Simulation summary

Crystal, Case, Theory, Potential energy relative to the perfect crystal at 339.97 fs [eV]
AlF3, "recoil event initiated on the fluorine sublattice, α-AlF3 lattice, atom bound to 2 Al, 176-atom simulation cell, 0 K, knock-on along [-0.74 -0.26 1 0.58], 97° from the nearest bond direction, trajectory line passing 0.1 Å from the F atom 2.9 Å in front, single simulation with 24.8 eV given to the recoil", r²SCAN molecular dynamics, 9.74